First-principles data

Compound & Theory & Remark & Energy at the step's foot relative to the terrace [eV] \\
\hline
single adatom of Ru at a step of type A (square microfacet) on Cu(111) & r2SCAN+rVV10 & the adatom is metastable, as it's lower once it enters or rearranges the surface & -0.979 \\
a single Mo adatom at a B step (with a triangular microfacet) of Ru(0001) & r2SCAN+rVV10 & the slab's magnetism may be an artefact & -0.643 \\
single Ir adatom at an In-substituted B-type step of Ir(111), with every second edge atom replaced by In & r2SCAN+rVV10 & the adatom is metastable, as it's lower once it enters or rearranges the surface; the added element's arrangement is assumed & -1.115 \\
lone rhodium adatom at an A step on Rh(111) whose edge has tin in every second site & PBEsol & the added element's arrangement is assumed & -1.285 \\